SrCaNBr (R3m) by RS-DDH → calculated smallest direct gap 3.598 eV
FeCo3Mn4 (Im-3m) by PET-OMat-S (machine-learned potential) → formation energy 0.0 eV/atom
LaNiAl4Ge2 (R-3m), +2% biaxial strain in the (0001) plane, other dimensions held by vdW-DF-C09 → density of states within about 0.2 eV of the Fermi level 0.246 states/eV per atom
CrC4 (P4/mnc) by r2SCAN → magnetic moment 0.5 μB/atom
CdIn2GeO6 (R3) by r2SCAN → lattice constant a 5.387 Å, lattice constant c 14.31 Å, density 7.073 g/cm³, mean distance to the nearest neighbour 1.988 Å
K3Ga3SeS2Te3 (P1) by r2SCAN+D3(BJ) (remark: without LO-TO splitting) → highest zone-center phonon 309 cm-1
ordered Cd0.2Zn0.8S0.8Se0.2 (R3m) by B3PW91 → calculated band gap 2.1 eV
BaSrSeSO8 (P3m1), (10-10) in-plane biaxial strain of -1% by PET-OMAD-S (machine-learned potential) → volume 18 Å³/atom